First-principles data

SrSiO3 (space group #2), N substituting for O | the study of a defect (r²SCAN, against HSE06's band edges) | E_form (mid-gap Fermi level, growth conditions favoring the defect) 1.45 eV
RbCu2Br3 (space group #62), Se substituting for Br | the study of a defect (r²SCAN+rVV10, against HSE06's band edges) | E_form (mid-gap Fermi level, growth conditions favoring the defect) 0.12 eV
sodalite-type ZnSe, As substituting for Se | the study of a defect (r²SCAN+rVV10, against HSE06's band edges) | E_form (mid-gap Fermi level, growth conditions favoring the defect) 0.77 eV
Mg2GeSe3 (space group #164), H interstitial | the study of a defect (r²SCAN, against HSE06's band edges) | E_form (mid-gap Fermi level, growth conditions favoring the defect) 2.06 eV
KAsS2 (space group #148), P substituting for S | the study of a defect (r²SCAN+rVV10, against HSE06's band edges, with one trapped carrier's self-interaction removed) | E_form (mid-gap Fermi level, growth conditions favoring the defect) 1.91 eV
AgCu2TaTe2S2 (space group I-4m2), interstitial H | the study of a defect (r²SCAN, against HSE06's band edges) | E_form (mid-gap Fermi level, growth conditions favoring the defect) 1.94 eV
Sr3PbSe4 (space group I-43m), As on Se's site | the study of a defect (r²SCAN+rVV10, against HSE06's band edges, with one trapped carrier's self-interaction removed) | E_form (mid-gap Fermi level, growth conditions favoring the defect) 0.50 eV